Computed values

Crystal; Case; Functional; Remark; Effect of solute on work of separation, per solute atom, Rice-Wang (positive = cohesion-enhancing, negative = embrittling), RuAl-side fracture surface carrying the solute [eV]; Change in work of separation per unit area, solute on the RuAl fracture surface [J/m^2]
P substituting for Ru at the metastable form of the coincidence interface of RuAl(110) with O-terminated α-quartz SiO2(0001); 1.26 nm² of interface per solute atom, surface cell ratio 10:6, relative rotation 0°, residual SiO2 strain 1.1% / -1%; r2SCAN; "this method missed its lab check; an idealized interface, with no sites tried inside the SiO2; the partner has distorted; the clean interface may be only metastable; the host has moments that may be an artifact; the interface was relaxed in a higher electronic state; the conductor would break within itself first; the fracture surfaces are metastable; the bare oxygen-rich face may have a lower form"; -0.08; -0.01